Computed values

Q: What does r²SCAN with spin–orbit coupling give for vuagnatite (CaAlSiO4(OH))?
A: The spin splitting of the valence band is 2 meV and the magnitude of the conduction-band spin splitting is 0.00 meV.

Q: What does r²SCAN with spin–orbit coupling give for NaI·2H2O (No. 2)?
A: The spin splitting of the valence band is 0.00 meV, the VB spin-splitting coefficient α is 0.00 eV Å, the magnitude of the conduction-band spin splitting is 0.00 meV and the spin-splitting coefficient α for conduction electrons is 0.00 eV Å.

Q: What does r²SCAN with spin–orbit coupling give for Ag(HF2)F2 (Cmcm)?
A: The spin splitting of the valence band is 0.00 meV, the VB spin-splitting coefficient α is 0.00 eV Å, the magnitude of the conduction-band spin splitting is 0.00 meV and the spin-splitting coefficient α for conduction electrons is 0.00 eV Å.

Task: estimate the r²SCAN with spin–orbit coupling result for K5PaSe5 (C2/m).
Answer: spin splitting of the valence band 0.00 meV, VB spin-splitting coefficient α 0.00 eV Å, magnitude of the conduction-band spin splitting 0.00 meV and spin-splitting coefficient α for conduction electrons 0.00 eV Å

Q: What does r²SCAN with spin–orbit coupling give for CaMo2O5(SeO3)2 (P-1)?
A: The spin splitting of the valence band is 0.00 meV, the VB spin-splitting coefficient α is 0.00 eV Å, the magnitude of the conduction-band spin splitting is 0.00 meV and the spin-splitting coefficient α for conduction electrons is 0.00 eV Å.

Task: estimate the r²SCAN with spin–orbit coupling result for FrYbCl3 (No. 221).
Answer: spin splitting of the valence band 0.00 meV, VB spin-splitting coefficient α 0.00 eV Å, magnitude of the conduction-band spin splitting 0.00 meV and spin-splitting coefficient α for conduction electrons 0.00 eV Å

Q: What does r²SCAN with spin–orbit coupling give for vanthoffite (Na6Mg(SO4)4)?
A: The spin splitting of the valence band is 0.00 meV, the VB spin-splitting coefficient α is 0.00 eV Å, the magnitude of the conduction-band spin splitting is 0.00 meV and the spin-splitting coefficient α for conduction electrons is 0.00 eV Å.

Q: What does r²SCAN with spin–orbit coupling give for SrBeAsF (No. 129)?
A: The spin splitting of the valence band is 0.00 meV, the VB spin-splitting coefficient α is 0.00 eV Å, the magnitude of the conduction-band spin splitting is 0.00 meV and the spin-splitting coefficient α for conduction electrons is 0.00 eV Å.

Task: estimate the r²SCAN with spin–orbit coupling result for NaPHSe3 (C2/m).
Answer: spin splitting of the valence band 0.00 meV, VB spin-splitting coefficient α 0.00 eV Å, magnitude of the conduction-band spin splitting 0.00 meV and spin-splitting coefficient α for conduction electrons 0.00 eV Å

Q: What does r²SCAN with spin–orbit coupling give for ZnScAlS4 (No. 74)?
A: The spin splitting of the valence band is 0.00 meV, the VB spin-splitting coefficient α is 0.00 eV Å, the magnitude of the conduction-band spin splitting is 0.00 meV and the spin-splitting coefficient α for conduction electrons is 0.00 eV Å.

Task: estimate the r²SCAN with spin–orbit coupling result for Sr(OH)Br (No. 12).
Answer: spin splitting of the valence band 0.00 meV, VB spin-splitting coefficient α 0.00 eV Å, magnitude of the conduction-band spin splitting 0.00 meV and spin-splitting coefficient α for conduction electrons 0.00 eV Å

Q: What does r²SCAN with spin–orbit coupling give for Na2SnIr2S6 (No. 12)?
A: The spin splitting of the valence band is 0.00 meV, the VB spin-splitting coefficient α is 0.00 eV Å, the magnitude of the conduction-band spin splitting is 0.00 meV and the spin-splitting coefficient α for conduction electrons is 0.00 eV Å.

Q: What does r²SCAN with spin–orbit coupling give for C5H9N3O2 (No. 14)?
A: The spin splitting of the valence band is 0.00 meV, the VB spin-splitting coefficient α is 0.00 eV Å, the magnitude of the conduction-band spin splitting is 0.00 meV and the spin-splitting coefficient α for conduction electrons is 0.00 eV Å.

Q: What does r²SCAN with spin–orbit coupling give for CaMgSbI (No. 166)?
A: The spin splitting of the valence band is 0.00 meV, the VB spin-splitting coefficient α is 0.00 eV Å, the magnitude of the conduction-band spin splitting is 0.00 meV and the spin-splitting coefficient α for conduction electrons is 0.00 eV Å.

Task: estimate the r²SCAN with spin–orbit coupling result for Al(NO3)3·6H2O (No. 15).
Answer: spin splitting of the valence band 0.00 meV, VB spin-splitting coefficient α 0.00 eV Å, magnitude of the conduction-band spin splitting 0.00 meV and spin-splitting coefficient α for conduction electrons 0.00 eV Å

Q: What does r²SCAN with spin–orbit coupling give for BaSe3 (No. 18)?
A: The spin splitting of the valence band is 25 meV, the magnitude of the conduction-band spin splitting is 0.00 meV and the spin-splitting coefficient α for conduction electrons is 0.13 eV Å.

Task: estimate the r²SCAN with spin–orbit coupling result for K2Bi2SnSe6 (No. 162).
Answer: spin splitting of the valence band 0.00 meV, VB spin-splitting coefficient α 0.00 eV Å, magnitude of the conduction-band spin splitting 0.00 meV and spin-splitting coefficient α for conduction electrons 0.00 eV Å

Q: What does r²SCAN with spin–orbit coupling give for K2B12H12 (No. 202)?
A: The spin splitting of the valence band is 0.00 meV, the VB spin-splitting coefficient α is 0.00 eV Å, the magnitude of the conduction-band spin splitting is 0.00 meV and the spin-splitting coefficient α for conduction electrons is 0.00 eV Å.

Task: estimate the r²SCAN with spin–orbit coupling result for Sn2TeSe3 (No. 6).
Answer: spin splitting of the valence band 15 meV, VB spin-splitting coefficient α 0.64 eV Å and magnitude of the conduction-band spin splitting 20 meV

Task: estimate the r²SCAN with spin–orbit coupling result for CsRb3K2As2 (No. 156).
Answer: spin splitting of the valence band 0.00 meV, VB spin-splitting coefficient α 0.06 eV Å and magnitude of the conduction-band spin splitting 0.00 meV

Task: estimate the r²SCAN with spin–orbit coupling result for RbHS3 (No. 4).
Answer: spin splitting of the valence band 0.00 meV and magnitude of the conduction-band spin splitting 0.00 meV

Task: estimate the r²SCAN with spin–orbit coupling result for C16H14Cl2N2 (No. 2).
Answer: spin splitting of the valence band 0.00 meV, VB spin-splitting coefficient α 0.00 eV Å, magnitude of the conduction-band spin splitting 0.00 meV and spin-splitting coefficient α for conduction electrons 0.00 eV Å

Q: What does r²SCAN with spin–orbit coupling give for Sr2IrNbO6 (No. 11)?
A: The spin splitting of the valence band is 0.00 meV, the VB spin-splitting coefficient α is 0.00 eV Å, the magnitude of the conduction-band spin splitting is 0.00 meV and the spin-splitting coefficient α for conduction electrons is 0.00 eV Å.

Task: estimate the r²SCAN with spin–orbit coupling result for C14H16O2Pd (No. 20).
Answer: spin splitting of the valence band 2 meV and magnitude of the conduction-band spin splitting 0.00 meV

Q: What does r²SCAN with spin–orbit coupling give for Ca4AsCl5 (No. 12)?
A: The spin splitting of the valence band is 0.00 meV, the VB spin-splitting coefficient α is 0.00 eV Å, the magnitude of the conduction-band spin splitting is 0.00 meV and the spin-splitting coefficient α for conduction electrons is 0.00 eV Å.

Task: estimate the r²SCAN with spin–orbit coupling result for Cs2SrCaBi2 (No. 115).
Answer: spin splitting of the valence band 5 meV, VB spin-splitting coefficient α 0.14 eV Å and magnitude of the conduction-band spin splitting 0.00 meV

Q: What does r²SCAN with spin–orbit coupling give for BaCa2ZnS4 (Cmcm)?
A: The spin splitting of the valence band is 0.00 meV, the VB spin-splitting coefficient α is 0.00 eV Å, the magnitude of the conduction-band spin splitting is 0.00 meV and the spin-splitting coefficient α for conduction electrons is 0.00 eV Å.

Task: estimate the r²SCAN with spin–orbit coupling result for CsNa2VO4 (No. 121).
Answer: spin splitting of the valence band 0.00 meV and magnitude of the conduction-band spin splitting 0.00 meV

Q: What does r²SCAN with spin–orbit coupling give for Bi3InTa4O16 (No. 1)?
A: The spin splitting of the valence band is 6 meV, the VB spin-splitting coefficient α is 0.07 eV Å and the magnitude of the conduction-band spin splitting is 210 meV.

Q: What does r²SCAN with spin–orbit coupling give for K2BaCdP2 (Pmc21)?
A: The spin splitting of the valence band is 5 meV, the VB spin-splitting coefficient α is 0.19 eV Å, the magnitude of the conduction-band spin splitting is 0.00 meV and the spin-splitting coefficient α for conduction electrons is 0.07 eV Å.

Q: What does r²SCAN with spin–orbit coupling give for Rb4Cu2SbP (Amm2)?
A: The spin splitting of the valence band is 0.00 meV, the magnitude of the conduction-band spin splitting is 0.00 meV and the spin-splitting coefficient α for conduction electrons is 0.11 eV Å.

Task: estimate the r²SCAN with spin–orbit coupling result for C9H11N3O2S (No. 2).
Answer: spin splitting of the valence band 0.00 meV, VB spin-splitting coefficient α 0.00 eV Å, magnitude of the conduction-band spin splitting 0.00 meV and spin-splitting coefficient α for conduction electrons 0.00 eV Å